Simulation summary

| Crystal | Symmetry | Case | Functional | Mean atomic volume [Å³ per atom] |
|---|---|---|---|---|
| ZrCuSi2 | P4/nmm, no. 129 | (001) in-plane biaxial strain of -1% | DFT (LDA) | 14.7 |
| Sr2Cu3InO7 | Pmmm | +2% uniaxial strain along [001] | DFT-PBE | 12.8 |
| Mg3SSe2 | Imm2, no. 44 | - | PET-MAD-S 1.6 (machine-learned potential) | 25.1 |
| SrMgTa2N4 | I-4m2, no. 119 | - | PET-OMat-S (machine-learned potential) | 12.2 |
| ordered Ga0.75Al0.25P | Amm2, no. 38 | under an applied pressure of 1.5 GPa | GFN1-xTB (tight binding) | 21.8 |
| C5Si | P3m1, no. 156 | (0001) in-plane biaxial strain of +1.5% | DFT-r2SCAN | 7.4 |
| NbMoSe3Te | P3m1, no. 156 | (0001) in-plane biaxial strain of -0.8% | DFT (LDA) | 21.3 |
| Sb2GaP2As | P3m1 | - | r²SCAN+D3(BJ) | 28.7 |
| SbBiSe2Te | R3m, no. 160 | - | DFT (LDA) | 27.8 |
| GaAlNP | Pmm2, no. 25 | (001) in-plane biaxial strain of -2% | DFT-PBEsol | 14.8 |
| B2 CoAl | Pm-3m | at 20 GPa | EAM (force field) | 11.8 |
| FeB-type YPt | Pnma, no. 62 | - | DFT-PBE | 22.2 |